Calculations on a neutral F interstitial in PbSiGe2 (P-4m2) (32-atom supercell, referenced to the pure elements) with GGA-PBE (remark: doubtful: it includes the strain energy of another functional's geometry) yield an energy of formation of -1.92 eV.

With GGA-PBEsol, we obtain for a neutral Cu-site vacancy (next to 4 Al and 4 Cu) in beta1-AlCu3 (32-atom simulation cell, Al-rich chemical potentials) (remark: doubtful: it includes the strain energy of another functional's geometry) an energy of formation of 0.68 eV.

Calculations on a neutral Ta-site vacancy (site 1 of 2) in MoWTa2P4 (Amm2) (24-atom supercell, referenced to the pure elements) with PET-MAD-S 1.6 (machine-learned potential) yield an energy of formation of 2.32 eV.

With PET-OMat-S (machine-learned potential), we obtain for a neutral I vacancy (site 2 of 4) in Cs3La3Si2I4 (Cc) (24-atom cell, from the pure elements) an energy of formation of 3.49 eV.

With GGA-PBEsol, we obtain for a neutral Ge-site vacancy (4-fold site) in Ge3Si3N8 (R-3m) (28-atom supercell, referenced to the pure elements) an energy of formation of 8.18 eV.

With rVV10, we obtain for a neutral W vacancy in WMoS3Se (P3m1) (24-atom cell, from the pure elements) (remark: doubtful: it includes the strain energy of another functional's geometry) an energy of formation of 5.53 eV.

Calculations on a neutral Li interstitial in AlIn4AsP4 (Cm) (30-atom supercell, referenced to the pure elements) with SCAN (remark: doubtful: it includes the strain energy of another functional's geometry) yield an energy of formation of 0.23 eV.

With GGA-PBEsol, we obtain for a neutral Ta-on-Hf antisite defect in Ta2HfSi6 (C222) (36-atom supercell, referenced to the pure elements) an energy of formation of 0.18 eV.

Calculations on a neutral Ti-site vacancy (site 1 of 2) in TiZrN2 (C2/m) (24-atom supercell, referenced to the pure elements) with GGA-PBE (remark: doubtful: it includes the strain energy of another functional's geometry) yield an energy of formation of 2.41 eV.

With GGA-PBE, we obtain for a neutral Si vacancy in hexagonal WSi2 (P6222) (27-atom cell, Si-rich) an energy of formation of 0.96 eV.

Calculations on a neutral S-site vacancy (site 4 of 4) in MoW3S8 (Imm2) (24-atom supercell, referenced to the pure elements) with PBE+D3(BJ) yield an energy of formation of 3.37 eV.

Calculations on a neutral In-on-Sc antisite defect (site 1 of 2) in GaIn2Sc2N5 (Cm) (30-atom supercell, referenced to the pure elements) with MACE-MPA-0 (machine-learned potential) yield an energy of formation of 4.57 eV.

Calculations on a neutral S self-interstitial in B1 MgS (32-atom simulation cell, Mg-rich chemical potentials) with GGA-PBEsol yield an energy of formation of 5.54 eV.

With revPBE, we obtain for a neutral V vacancy in TiVCu3In3 (P4mm) (32-atom cell, from the pure elements) (remark: doubtful: it includes the strain energy of another functional's geometry) an energy of formation of -1.13 eV.

Calculations on a neutral N-site vacancy (next to 1 Al and 5 Sc) in Al2Sc3N5 (C2/m) (30-atom supercell, referenced to the pure elements) with GGA-PBEsol yield an energy of formation of 3.83 eV.

With GGA-PBEsol, we obtain for a neutral Si vacancy (site 1 of 4) in Si6C5Ge (R3) (24-atom cell, from the pure elements) an energy of formation of 5.27 eV.

With GGA-PBEsol, we obtain for a neutral P-on-Ga antisite defect in GaBP2 (R3m) (28-atom supercell, referenced to the pure elements) an energy of formation of 1.29 eV.

With GGA-PBEsol, we obtain for a neutral O-site vacancy (next to 3 In and 1 Mg) in MgGaInO4 (R3m) (28-atom supercell, referenced to the pure elements) an energy of formation of 4.58 eV.

Calculations on a neutral S-site vacancy (next to 3 W) in a sheet of MoW2S6 (27-atom supercell, referenced to the pure elements) with r²SCAN yield an energy of formation of 3.08 eV.

Calculations on a neutral S-on-Sn antisite in TiSnS3Se (P3m1) (24-atom cell, from the pure elements) with PET-OMat-S+D3(BJ) (machine-learned potential) yield an energy of formation of 2.60 eV.

Calculations on a neutral Hg-site vacancy in ZnHgSiSe4 (I-4) (35-atom supercell, referenced to the pure elements) with MACE-MPA-0 (machine-learned potential) yield an energy of formation of 0.82 eV.

With PET-OMat-S (machine-learned potential), we obtain for a neutral N-site vacancy (next to 2 Hf and 2 Sn) in Sn3Hf3N8 (R-3m) (28-atom supercell, referenced to the pure elements) an energy of formation of 1.37 eV.

With PET-OMat-S (machine-learned potential), we obtain for a neutral vacancy (site 2 of 2) in dhcp Al (36-atom supercell, referenced to the pure elements) an energy of formation of 0.55 eV.

Calculations on a neutral Si interstitial in R8 Si (R-3) (32-atom cell, from the pure elements) with GGA-PBE yield an energy of formation of 2.64 eV.

With GGA-PBEsol, we obtain for a neutral H interstitial in rutile-type RuO2 (24-atom simulation cell, Ru-rich chemical potentials) an energy of formation of -0.22 eV.

With GGA-PBEsol, we obtain for a neutral Sb-on-Al antisite (site 4 of 4) in GaAl2Sb3 (P3m1) (36-atom cell, from the pure elements) (remark: doubtful) an energy of formation of 1.57 eV.

Calculations on a neutral Te-site vacancy (site 4 of 6) in BiSb3Te6 (Cm) (30-atom supercell, referenced to the pure elements) with MACE-MPA-0 (machine-learned potential) (remark: doubtful: it includes the strain energy of another functional's geometry) yield an energy of formation of 0.57 eV.

Calculations on a neutral Ga-site vacancy in GaP (R-3m) (28-atom simulation cell, Ga-rich chemical potentials) with AM05 (remark: doubtful: it includes the strain energy of another functional's geometry) yield an energy of formation of 2.70 eV.

Calculations on a neutral B interstitial in Ni8CO (P4/mmm) (40-atom supercell, referenced to the pure elements) with GGA-PBEsol yield an energy of formation of -0.50 eV.

With GGA-PBE, we obtain for a neutral Al-site vacancy (site 1 of 2) in AlGa2As3 (P1) (24-atom supercell, referenced to the pure elements) (remark: doubtful) an energy of formation of 3.46 eV.

Calculations on a neutral F-site vacancy in ZnBaPF (P4/nmm) (32-atom supercell, referenced to the pure elements) with SevenNet-l3i5 (machine-learned potential) yield an energy of formation of 5.15 eV.

Calculations on a neutral P-site vacancy (site 1 of 2) in Al4P3Sb (Amm2) (32-atom supercell, referenced to the pure elements) with LAK (remark: doubtful: it includes the strain energy of another functional's geometry) yield an energy of formation of 3.70 eV.